DFT results

crystal  system  method  remark  reactant-complex free energy at 25 °C, referenced to the free reactants [kJ/mol]  Gibbs energy of the addition intermediate at 25 °C measured from the isolated reactants [kJ/mol]  G_rel of TS2 (H–O formation + Si–H scission + O–O scission + H transfer, 25 °C, zero at isolated reactants) [kJ/mol]  G_rel of the product complex (25 °C, reference: infinitely separated reactants) [kJ/mol]
aqueous oxidation of the Si-H bond of Si(OSiH3)2(SiH3)-H (a cluster model of silicon's native oxide) by HO2⁻  3 further explicit waters, etchant at 1 mol/L, multistep oxidation  r2SCAN-D4/SMD//B3LYP-D4  this method missed its lab check  26.4  -11.5  -1.1  -467.0